1. bond-breaking step that turns adsorbed AlClF into adsorbed AlCl plus fluorine adatom on Al/Ru-terminated RuAl(110): RPBE//rev-vdW-DF2 activation barrier relative to the adsorbed reactant 0.60 eV
2. ordered In0.25Al0.75P in P-43m, fluorine interstitial, ordered alloy, chemical potentials referenced to the elemental phases: rev-vdW-DF2 with HSE06 band edges (remark: a lower state may be missing; not checked against measurements) E_form (EF at midgap) -2.75 eV, defect charge state q (EF at midgap) -1 e
3. the aqueous cleavage of the Ge-O bond of Ge(GeH3)2(OH)-OGeH3 (a cluster model of germanium's native oxide) by OH⁻, 3 further explicit waters, etchant at 1 mol/L, associative path: PBE0-D3(BJ)/SMD//B3LYP-D4 (remark: this method missed its lab check; the change with temperature is unreliable) log10 k (Eyring, per bond, k in s⁻¹, 80 °C, 1 M etchant) 4.9
4. amorphous InGaO_x (In/Ga = 1/5), Ga atom (bonded to 4 O at 1.81 to 1.90 Å) (the lower in coupling of 2 such), non-defective cell, melt-quench realization 3: HSE06 on r2SCAN geometries (remark: such values missed their lab check; a learned potential made the glass) ⁷¹Ga quadrupolar coupling constant C_Q -24.6 MHz
5. zincblende Si0.5Ge0.5 in F-43m, fluorine–oxygen defect pair (F_i–O_i), an ordered alloy, charge 0, spin 1/2, about Cs symmetry, nucleus: O with 1 Si at 1.62 Å and 1 Ge at 1.86 Å, part of the defect, 2.61 Å from the atom with the most spin: r2SCAN on HSE06 geometries (remark: this charge is never the stable one; sensitive to the k-mesh; in a test radical the isotropic part was over 25% off the all-electron value) isotropic hyperfine parameter a for ¹⁷O -55.1 MHz, uniaxial hyperfine constant b of the oxygen-17 nucleus (A∥ = a + 2b) -4.58 MHz
6. gas-phase dissociation SiMe3(CH2tBu) → SiMe3 + CH2tBu: CCSD(T)//ωB97X-D3(BJ) (remark: not checked against measurements) bond dissociation energy at 0 K 3.79 eV
7. wurtzite ZnS with Mg on 50% of the cation sites, stress-free, one quasi-random Zn24Mg24S48 cell, single domain: HSE06 (remark: not checked against measurements) C11 103 GPa, C12 52 GPa, C13 44 GPa, C33 111 GPa, C44 23 GPa
8. β-Ga2O3 in C2/m, rhodium at the gallium position, 6-fold O-coordinated Ga site, mean distance 2.00 Å, total magnetic moment 2 μB for q = +2 and 1 μB for q = +1: r2SCAN (remark: one charge would lose its carrier to a band) ΔQ (+2/+1) 1.22 amu^½ Å, largest atom displacement on changing charge state, +2/+1 0.06 Å
9. the reaction Rh(acac)(CO)2* → Rh(CH3C(O)CHC(CH2)O)(CO)2* + H* on Rh(111) precovered with 3.8 CO per nm², 1.57 nm² cell, acac: acetylacetonate: rev-vdW-DF2 (remark: this method missed its lab check on clean surfaces' barriers) activation barrier relative to the adsorbed reactant 0.46 eV, TS energy vs. gas-phase reactant -3.05 eV, ETS(covered) − ETS(clean), both relative to the gas phase -0.12 eV
10. lone platinum adatom on monolayer MoTe2: transition-state theory on PBEsol with r2SCAN+rVV10's prefactor (remark: the same calculation in r2SCAN+rVV10 missed its lab check on barriers) surface-diffusion hop rate per path, lowest-barrier direction, 25 °C 4.2 s⁻¹, surface-diffusion hop rate per path, lowest-barrier direction, 100 °C 1100 s⁻¹, surface-diffusion hop rate per path, lowest-barrier direction, 250 °C 600000 s⁻¹, surface-diffusion hop rate per path, lowest-barrier direction, 400 °C 2e+07 s⁻¹
11. HfB2 in P6/mmm, vacancy-mediated migration of calcium, on the Hf sublattice, in a pair with one Hf vacancy: r2SCAN (remark: not checked against measurements; activation energies built on it missed their lab check) migration barrier within the (001) plane 6.26 eV, upper bound on the migration barrier for three-dimensional diffusion 8.94 eV, E_saddle,max (solute hops) − E_min (solute–vacancy pair) 3.97 eV
12. C on Ga's site with added H near the interface of Si3N4 on the polar faces of GaN, 0.5 Å into the GaN from interface 1, the Ga face, (0001), of GaN against Si3N4: HISS (remark: one site in one model; not checked against measurements) energy gain upon attaching an isolated hydrogen atom with the electron chemical potential at the VBM of GaN 5.64 eV, binding energy relative to an isolated H atom with the Fermi level at midgap of GaN (positive = bound) 3.61 eV
13. product complex for the gas-phase protonolysis reaction IrF6 + PH3 → Ir(PH2)F5 + HF, quartet spin state: PW6B95-D3(BJ)//ωB97X-D3(BJ) (remark: not checked against measurements; strong spin-orbit coupling is left out) H − H(separated reactants) at 298 K -118.4 kJ mol⁻¹
14. gas-phase ligand exchange between ScBr3 and SiF4 to form ScBr2F and SiBrF3: transition-state theory with Eckart tunneling on PBE0-D3(BJ)//ωB97X-D3(BJ) (remark: not checked against measurements; part of the path wasn't followed, so the barrier may be higher) log10(k∞/cm³ molecule⁻¹ s⁻¹) at 100 °C -15.9, log10(k∞/cm³ molecule⁻¹ s⁻¹) at 200 °C -15.6, log10(k∞/cm³ molecule⁻¹ s⁻¹) at 300 °C -15.3, log10(k∞/cm³ molecule⁻¹ s⁻¹) at 400 °C -15.1
15. a single Ta adatom on bare NiAl(110): transition-state theory on r2SCAN+rVV10 (remark: this method missed its lab check on barriers) k_hop,2 per path, second-easiest direction (T = 25 °C) 6.5e-06 s⁻¹, k_hop,2 per path, second-easiest direction (T = 100 °C) 0.025 s⁻¹, k_hop,2 per path, second-easiest direction (T = 250 °C) 300 s⁻¹, k_hop,2 per path, second-easiest direction (T = 400 °C) 56000 s⁻¹
16. SiC in P63mc, C PKA, 4H, [0.45 0.55 -1 0.12] PKA from one of the symmetry-inequivalent sites, CN = 4 (Si), 192-atom box, 0 K, E_PKA = 51.4 eV, 26° off a NN direction, impact parameter b = 0.8 Å for C at 3.0 Å downrange, single run: r2SCAN molecular dynamics E_kin of the PKA at 2.35 fs 42.67 eV, E_kin of the PKA at 3.16 fs 34.62 eV, E_kin of the PKA at 4.93 fs 24.55 eV, E_kin of the PKA at 7.04 fs 28.97 eV, E_kin of the PKA at 10.71 fs 22.22 eV, E_kin of the PKA at 15.98 fs 7.99 eV